r2SCAN run on orthorhombic ThMn2Pt3Sb3 (space group Imm2), (100)-oriented surface finished: work function Φ = 3.97 eV
HSE06 with spin-orbit coupling run on trigonal AgScTe2 (space group P-3m1) finished: minimum direct gap minus fundamental gap from HSE06 with spin-orbit coupling = 0.82 eV, HSE06 band gap reduction due to spin-orbit coupling = 0.30 eV
r2SCAN+rVV10 run on monoclinic Ga3Te2Se (space group Cm), (010)-oriented surface finished: surface energy γ = 0.72 J/m²
BEEF-vdW, on RPBE's structures run on tetragonal Cu4Be (space group P4/mmm), (001)-oriented surface finished: OH adsorption energy (BEEF-vdW) = -0.05 eV, Cl adsorption energy (BEEF-vdW) = -1.10 eV, chlorine adsorption energy minus OH adsorption energy calculated with the BEEF-vdW functional = -1.05 eV
r2SCAN run on orthorhombic WIr (space group Pmma), (011)-oriented surface finished: surface energy γ = 3.09 J/m²
r2SCAN run on M-YNbO4 finished: compression modulus = 150 GPa
r2SCAN+rVV10 run on cubic Bi12O16(AsO4) (space group I23) finished: crystallographic density Dx = 9.12 g/cm^3, energy relative to competing phases = 14 meV atom⁻¹, cohesion energy = 4.11 eV/atom, total DOS at the Fermi energy = 0.16 per eV per atom
r2SCAN+U run on monoclinic KCu7W8O32 (space group C2) finished: compression modulus = 135 GPa
r2SCAN run on tetragonal Hf14Ru20Ga11 (space group I4/m) finished: net magnetization = 0.00 μ_B/atom
r2SCAN+rVV10 run on TlMg3In5Te12 (space group I-4) finished: net magnetization = 0.00 μ_B/atom
r2SCAN run on orthorhombic PtTi9O20 (space group P2_12_12) finished: ΔHf = -3.04 eV/atom
the study of doping limits (r2SCAN, against HSE06's band edges) run on CuBS2 (space group I-42d) finished: E_pin(p-type) − E_VBM = -0.72 eV, n-type Fermi-level limit below EC = 1.49 eV
r2SCAN run on CeMgZr3N6 (space group R3m) finished: calculated Eg^dir = 1.17 eV
r2SCAN run on Zr3InC2 (space group P63/mmc) finished: ⟨γ⟩_Wulff = 1.92 J/m², percentage of total facet area from the dominant form in the equilibrium morphology = 38 %, ECS flatness = 1.01, particle elongation (Gibbs–Wulff construction) = 1, Wadell sphericity of the Wulff polyhedron = 0.91, nanoparticle formation energy (size 5 nm) = -0.654 eV/atom
derived from HSE06, and from the study of a defect (r2SCAN, against HSE06's band edges, with one trapped carrier's self-interaction removed) run on orthorhombic Mg2CdZn7Te2O16 (space group C222_1), Zn-site Li finished: impurity acceptor level depth, measured from the closest band edge = 1.06 eV
r2SCAN+U run on triclinic Ni21OsO22 (space group P-1) finished: shear modulus G = 90 GPa, modulus of elasticity in tension = 237 GPa
r2SCAN run on orthorhombic NbMoBC (space group Cmcm) finished: ΔHf = -0.63 eV/atom
r2SCAN run on monoclinic ordered TiGe0.25Si0.75 (space group P2_1/m) finished: surface energy γ of the lowest-energy face in its most stable termination = 1.21 J/m², work function Φ for the most stable facet and termination = 4.37 eV, Si fraction of the lowest-energy surface in top view = 0.00 %
HSE06 run on K3Mo4O12 (space group R-3) finished: largest atomic magnetic moment = 1.59 μ_B, μ_0M_s = 0.10 T
r2SCAN run on monoclinic HfTi3C3N (space group Pm) finished: net magnetization = 0.00 μ_B/atom
r2SCAN run on monoclinic GaAs3O9 (space group Cc) finished: compression modulus = 56 GPa
r2SCAN run on orthorhombic BaSr3Mn2Ti2O12 (space group Pmmm) finished: energy relative to competing phases = 32 meV atom⁻¹
r2SCAN run on LiSbO2 (space group C2/c) finished: ΔHf = -1.70 eV/atom
r2SCAN+rVV10 run on orthorhombic GeSe2 (space group Fdd2), (111)-oriented surface (remark: perhaps lowered by a distortion) finished: surface energy γ = 0.28 J/m²
r2SCAN run on tetragonal Ti2TaMoC4 (space group I-4m2) finished: shear modulus G = 224 GPa, modulus of elasticity in tension = 540 GPa
HSE06 with spin-orbit coupling where it matters, over all directions run on tetragonal CaNd2Al2O7 (space group I4/mmm) (remark: without spin-orbit coupling) finished: electron effective mass = 0.60 m0
r2SCANh run on CdSiAs2 (space group Pna21) finished: calculated band gap = 1.74 eV [experiment: CdSiAs2 (chalcopyrite, I-42d): band gap = 1.55 eV (298 K, direct)]
r2SCAN run on Pt14CuGe (space group P-1), (100) surface finished: work function Φ = 5.31 eV
r2SCAN run on orthorhombic GaSbTe (space group Pnma) finished: net magnetization = 0.00 μ_B/atom
r2SCAN+rVV10, against HSE06's band edges run on triclinic K3SbO (space group P-1), H interstitial finished: donor CTL below the CB minimum = 0.82 eV, acceptor ionization energy ΔEA from the valence band edge = 0.69 eV, depth of the deepest CTL from the closest band edge = 0.69 eV, defect formation energy of interstitial hydrogen in the +1 charge state for EF at the top of the valence band = 0.38 eV
r2SCAN run on monoclinic CaRh3As2 (space group C2/m) finished: compression modulus = 149 GPa
r2SCAN+rVV10 run on tetragonal W23Sn3Bi3 (space group P4mm) finished: crystallographic density Dx = 15.94 g/cm^3, energy relative to competing phases = 56 meV atom⁻¹, cohesion energy = 7.23 eV/atom, total DOS at the Fermi energy = 0.40 per eV per atom